First-principles data

We ran PET-MAD-S 1.6 (machine-learned potential) on ordered WTe₀.₇₅S₁.₂₅ (Pm, no. 6) (remark: doubtful: it includes the strain energy of another functional's geometry) and found that its energy of mixing from WTe2 and WS2 in the Pmn21 structure is -13.98 meV/atom. We ran MS-B86bl on a Zr_Hf center (next to 6 N) in Hf₂Nb₂CN₃ (P4/mmm, no. 123) (1 in 8) (remark: doubtful: it includes the strain energy of another functional's geometry) and found that its substitution energy is -0.03 eV. When a Va_Sr⁰ center in Ba₂SrAg intermetallic (R3m, no. 160) (28-atom cell) is calculated with vdW-DF-cx, the density of states within about 0.4 eV of the Fermi level is 0.933 states/eV per atom. When the tantalum selenide Ta₃Se₄ (P6₃/m, no. 176) is calculated with DFT (r2SCAN), the volume is 21.8 Å³/atom. We ran DFT (r2SCAN) on KGeO₆I (P312, no. 149) and found that its calculated widest gap near the Fermi level is 3.469 eV and its calculated gap between filled and empty levels is 3.469 eV. We ran HISS on the (111) surface of vacancy-ordered double perovskite K2TiCl6 (Fm-3m) (5.6 Å film) and found that its calculated smallest direct gap is 4.320 eV. We ran DFT (r2SCAN) on PdPtCu5 (Cm) and found that its density of states within about 0.4 eV of the Fermi level is 0.346 states/eV per atom. When a Zr_Ti⁰ center in ordered Zr₀.₇₅Ti₀.₂₅N (P1̄, no. 2) (32-atom cell, from the pure elements) is calculated with DFT (PBEsol) (remark: doubtful: it relaxed to a cell whose proportions differ from the given one's by over 8%), the defect formation energy is -0.21 eV.